Calculated properties

formula, symmetry, case, theory, remark, result, lab value
magnesium yttrium selenide (MgY4Se7), #8, +1% uniaxial strain along [010], DD-RSH-CAM, -, computed minimum direct band gap 2.240 eV, -
InAl2PAs2, #119, -, WC, -, electron band mass 0.10 m_e, -
YZn3Ga4, P4/mmm, -, HSE06 hybrid DFT, -, "near-Fermi-level density of states (DOS, window half-width ≈ 0.2 eV) 0.160 states/eV per atom", -
3R-YCuO2, -, "+2% biaxial strain in the (11-20) plane, other dimensions held", vdW-DF3-opt1, -, "total energy per atom referenced to zero strain 10.82 meV atom⁻¹; average in-plane normal stress (+ tensile, − compressive) 6.115 GPa", -
chalcopyrite AgAlS2, I-42d, at 0.5 GPa, r2SCAN meta-GGA, -, ΔV/V -0.699 %, -
magnesium cadmium zinc telluride (Mg2CdZnTe4), #38, -, HLE16, -, electron band mass 0.22 m_e, -
Rh-Fe compound Rh4Fe, #87, -, DFT (PBEsol), not the ground state, lowest zone-centre optic mode frequency (negative when imaginary) 159.9 cm⁻¹, -
strontium calcium tin nitride (SrCaSn2N4), #99, -, DFT (PBEsol), -, electron band mass 0.17 m_e, -
anatase-type SnO2, -, -, r2SCAN meta-GGA, -, computed minimum direct band gap 2.702 eV, SnO2 (P42/mnm): band gap 3.6 eV (bulk)
Lu2Ge2O7, #12, -, HSE06 hybrid DFT, -, computed bandgap energy 5.75 eV, -
Cu2SbAsS8, C2, on the lattice of Cu2SbPS8, rVV10, without LO-TO splitting, highest phonon wavenumber at q = 0 (without LO–TO splitting) 420 cm⁻¹, -
Pt3Se4Te2, #12, -, DFT-LDA, -, computed bandgap energy 0.00 eV, -